First-principles data

- Ru(0001), with a quarter layer of O in hcp hollows (2×2), surface Ru atom (bonded to O and 9 Ru, and to Cl of the adsorbate; 1.1 Å below the adsorbate-free surface's top heavy atom; one of 2 alike) beside reacted MoCl5 (split into Cl4Mo (on Ru) and Cl (on Ru)), coverage 0.99 per nm²: r²SCAN on r²SCAN+rVV10 geometries (remark: other products may be lower) Bader charge of Ru (ground state) 0.34 e, Bader charge of Ru (with the core hole, counting its charge) 0.01 e